Simulation summary

Task: estimate the HSE06 result for oxygen vacancy near the interface of (110)-oriented In₀.₅Ga₀.₅As with Al₂O₃ (0.3 Å into the amorphous Al2O3 from interface 1, the upper (110) face of In0.5Ga0.5As against Al2O3, at a site bonded to 2 Al + 1 Ga) (remark: one site in one model; shallow levels aren't counted; includes a wider rearrangement of the stack).
Answer: stable charge across the gap of In0.5Ga0.5As 0.00 e